ZrAl4C4 in R3m, rhombohedral | DFT-r2SCAN | formation energy -0.31 eV per atom
Ca3CuO2F4 in P4/mmm, tetragonal | DFT-r2SCAN | formation energy -3.35 eV per atom
VBrOF6 in P-1, triclinic | r2SCAN+D4 | formation energy -2.02 eV per atom
La3BiO6 in Pm, monoclinic | DFT-r2SCAN | formation energy -3.09 eV per atom
NaRh6Ge4 in P-6m2 | DFT-r2SCAN | formation energy -0.54 eV per atom
Ba2Hf3O8 in C2/m, monoclinic | r2SCANh | formation energy -3.61 eV per atom
Ca2VTcO6 in P21/c, monoclinic | r2SCAN+U | formation energy -2.73 eV per atom
VTcF6 in P312, trigonal | r2SCAN+U | formation energy -2.60 eV per atom